Computed values

BaCu₃ (R3̄m) (in the BaPt₃ lattice) was studied in r²SCAN, where its basal-plane resistivity due to electron-phonon scattering at 300 K equals 18.84 uOhm cm, its ρ_ph(300 K) along c equals 64.04 uOhm cm, its λ equals 0.400 and its 300 K electron mean free path equals 7.336 nm. CdZnS2 (R3m) was studied in AM05+U, where its calculated band gap E_g equals 1.49 eV. Within PET-OMat-S (machine-learned potential), WAlO4 (Cmmm) (-1.5% uniaxial strain along [001]) (remark: doubtful: it relaxed to a cell whose proportions differ from the given one's by over 8%) is found to have a ΔE vs. the undeformed cell of 1.409 meV/atom and a tension-positive uniaxial stress of -2.835 GPa. NaLuSe₂ (R3̄m) was studied in MACE-MPA-0 (machine-learned potential), where its cell volume per atom equals 25.0 Å³/atom. Within rVV10, ordered YSc₀.₅In₀.₅N₂ (Cmmm) (-3% [010] uniaxial strain) is found to have a cell volume per atom of 13.7 Å³/atom. Within r²SCAN, La2CuZnN (P4/mmm) is found to have an average DOS within approximately ±0.4 eV of the Fermi level of 0.566 states/eV per atom and a highest zone-center phonon frequency of the computed cell of 627.6 1/cm. Within r²SCAN, L12 Pt₃Al is found to have a lattice parameter along the a axis of 3.889 Å, a calculated density of 17.28 g/cc, an average nearest-neighbor distance of 2.750 Å, a d_min(Pt–first shell) of 2.750 Å and a maximum first-shell bond length around platinum of 2.750 Å. Experiment gives Pt3Al (Pm-3m) a = 3.876 Å (Cu3Au type). Experiment gives Pt3Al (phase not stated) a density of 17.453 g/cm³ (X-ray). Within PET-OMat-S (machine-learned potential), HgCdZn6Se8 (P-42m) is found to have a second-order elastic constant C44 of 32.28 GPa, a Poisson's ratio (Voigt–Reuss–Hill average) of 0.302, a v_L (polycrystal) of 3.889 km s⁻¹, a transverse acoustic velocity v_T in polycrystalline form of 2.072 km s⁻¹ and a Debye temperature from elastic constants of 235.0 K. ZrTiSb₂O (C2/m) was studied in SevenNet-0 (machine-learned potential) (remark: doubtful: it relaxed to a cell whose proportions differ from the given one's by over 8%), where its ΔE_f equals -1.22 eV per atom. hafnium disilicide (P6₂22) (in the VSi₂ lattice) was studied in LDA (VWN), where its average DOS within approximately ±0.2 eV of the Fermi level equals 0.351 states/eV per atom. Within GGA-PBEsol, LuSc2F9 (R-3) (remark: doubtful: the cell and its end members may not have kept one structure) is found to have an alloy formation enthalpy from the P3̄m1 parent compounds LuF₃ and ScF₃ of 2.844 meV/atom. Within EAM (force field), CoNi₅ (P4/mmm) (remark: without LO-TO splitting) is found to have a top zone-centre optical mode of 319 1/cm. Within HSE, CaCuIn₂ (Cmcm) is found to have an average DOS within approximately ±0.2 eV of the Fermi level of 0.267 states/eV per atom. Within vdW-DF2, ZrV₂S₄Se₂ (P3̄m1) is found to have an average DOS within approximately ±0.2 eV of the Fermi level of 0.496 states/eV per atom, a DOS spin polarization near E_F of 89.40 % and a largest on-site spin moment of 1.209 μ_B. MoPtAl2 (P4/mmm) (-3% biaxial strain in the (001) plane) was studied in HSEsol+SOC (remark: without LO-TO splitting), where its top zone-centre optical mode equals 378 1/cm. Within DFT-LDA, V3W (Fm-3m) (remark: without LO-TO splitting) is found to have a top zone-centre optical mode of 291 1/cm. Within HSE06+BSE, zirconium oxide (C2/m) is found to have an electron–hole binding energy of the lowest direct excitonic state of 0.950 eV, an optical gap (lowest bright exciton) of 5.138 eV and a refractive index at λ = 589 nm from the Bethe–Salpeter equation of 2.043. As measured, ZrO2 (phase not stated) has a refractive index of 2.19 (average index). Ti3S (R-3c) was studied in MACE-MPA-0 (machine-learned potential), where its cell volume per atom equals 16.8 Å³/atom. Within mBEEF, CaLuS₂ (P6₃/mmc) is found to have a ΔE_f of -2.08 eV per atom. Ga3AlAs3Sb (R3m) was studied in r²SCAN, where its lattice parameter along the a axis equals 4.095 Å, its lattice parameter c equals 40.15 Å, its calculated density equals 4.979 g/cc, its average nearest-neighbor distance equals 2.475 Å, its d_min(Sb–first shell) equals 2.569 Å and its maximum first-shell bond length around antimony equals 2.665 Å. Within DFT-LDA, LiAgNb₂O₆ (R3) is found to have a cell volume per atom of 11.2 Å³/atom. Within MACE-MPA-0 (machine-learned potential), Mo₂Ag₂Cu (I4mm) (+2.4% [001] uniaxial strain) is found to have a softest optical mode frequency at q = 0 (negative if unstable) of 66.67 1/cm. Within DFT-LDA, TiNbSnC (P6₃mc) is found to have an average DOS within approximately ±0.2 eV of the Fermi level of 0.535 states/eV per atom. Within r2SCAN+D3(BJ), GePTe3 (R-3) (+3% biaxial strain in the (0001) plane, other dimensions held) (remark: doubtful: it relaxed to a cell whose proportions differ from the given one's by over 8%) is found to have a softest optical mode frequency at q = 0 (negative if unstable) of 35.64 1/cm.